Computed values

At the PBEsol level, Br incorporated on the S sublattice (site 2 of 3) in monoclinic vanadium sulfide (V₅S₈) [C2/m, no. 12] (1 in 16) shows a substitution energy of 0.42 eV. At the r2SCAN level, a two-dimensional (2D) nanosheet of rhombohedral ZrBrCl [R3m, no. 160] (4 layers) (remark: doubtful: the gap is so narrow that the bands may be crossed or inverted) shows a computed smallest direct gap of 0.736 eV. At the r2SCAN level, LaNiIn [P31m] shows a lattice constant a of 7.601 Å and a lattice constant c of 4.020 Å. According to PBEsol, the (101̄0) face of hexagonal yttrium zinc gallium germanide (Y₃ZnGa₃Ge₂) [P6̄2m, no. 189] (12.2 Å film) has a work function of 3.08 eV.